{"compound": "gamma-Ni2SiO4", "system": "substitutional sodium on the silicon site (Na_{Si}), site fraction 1/8", "method": "DFT (r2SCAN)", "total magnetization of the cell [μ_B]": 29, "maximum local spin moment [μ_B]": 1.681}
{"compound": "Na10LiCuAs4", "space_group": "P2/m", "method": "hybrid DFT (HSE06)", "calculated energy band gap [eV]": 0.77}
{"compound": "SnBiSbTe4", "space_group": "P2/m", "system": "sheet, 1 layer", "method": "hybrid DFT (HSE06)", "remark": "doubtful: it includes the strain energy of another functional's geometry", "formation energy from the elements [eV per atom]": -0.21}
{"compound": "Mg12In3Ga", "space_group": "P4/mmm, tetragonal", "system": "neutral indium-on-magnesium antisite defect (In_{Mg}) (site 3 of 5), 32 atoms per supercell", "method": "hybrid DFT (HSE06)", "average DOS within approximately ±0.4 eV of the Fermi level [states/eV per atom]": 0.339}
{"compound": "BaPdO3", "space_group": "C2/m, monoclinic", "system": "(100) surface plane, 9.7-Å-thick slab", "method": "hybrid DFT (HSE06)", "surface energy [J m⁻²]": 0.42}
{"compound": "Na2NiFeF7", "space_group": "Imma", "system": "In substituting for Ni, 1 in 4", "method": "DFT (r2SCAN)", "remark": "not the ground state", "total magnetization of the cell [μ_B]": 25, "maximum local spin moment [μ_B]": 4.049}
{"compound": "Sr2Ni4SnSb3", "space_group": "P-4m2, tetragonal", "system": "neutral tin-on-nickel antisite defect (Sn_{Ni}) (site 1 of 3), 30 atoms per supercell", "method": "DFT (LDA)", "average DOS within approximately ±0.4 eV of the Fermi level [states/eV per atom]": 0.523}
{"compound": "MgSn3Zn4O8", "space_group": "Pm, monoclinic", "system": "substitutional fluorine on the oxygen site (F_{O}) (site 8 of 8), site fraction 1/16", "method": "B3PW91", "remark": "doubtful", "total magnetization of the cell [μ_B]": 0.500, "maximum local spin moment [μ_B]": 0.043}
{"compound": "La2RhPdGe4", "space_group": "Amm2, orthorhombic", "system": "(110) surface plane, 7.7-Å-thick slab", "method": "HISS", "average DOS within approximately ±0.2 eV of the Fermi level [states/eV per atom]": 0.340}
{"compound": "Sc3Pt4In", "space_group": "R-3m", "system": "(10-10) surface, 6.6 Å film", "method": "hybrid DFT (HSE06)", "average DOS within approximately ±0.2 eV of the Fermi level [states/eV per atom]": 0.401}
{"compound": "CuSO4", "space_group": "P-42c, tetragonal", "system": "substitutional chlorine on the oxygen site (Cl_{O}), site fraction 1/16", "method": "DFT-PBEsol", "a [Å]": 4.909, "unit-cell edge length c [Å]": 6.819, "average distance from the dopant atom to the nearest neighboring atom [Å]": 2.071, "change in average atomic volume [%]": 3.859}
{"compound": "Cs2SnBr2Cl4", "space_group": "I4/mmm, tetragonal", "system": "substitutional iodine on the bromine site (I_{Br}), site fraction 1/8", "method": "rVV10", "remark": "doubtful: the result may have an error that comes from the set-up or the analysis", "calculated maximum gap around the Fermi energy [eV]": 2.084}